Computed values

Crystal & Symmetry & Case & Functional & Remark & Most stable charge state (at the core, Fermi level at mid-gap) [e] & Most stable charge state (in the bulk, Fermi level at mid-gap) [e] & Transition level above the bulk valence band (+1/0, in the bulk) [eV] & Transition level above the bulk valence band (0/-1, in the bulk) [eV] & Transition level above the bulk valence band (-1/-2, in the bulk) [eV] \\
\hline
gallium arsenide & F-43m, No. 216 & Ga replacing As at the Ga-core 60-degree full dislocation, Burgers vector 1/2⟨110⟩, line along ⟨110⟩, glide plane (111), core structure: glide set, with a 5/7 ring and a single period, one defect per 16.0 Å of line & HSE06 on r2SCAN geometries & not checked against measurements & -2 & -1 & 0.13 & 0.33 & 0.73 \\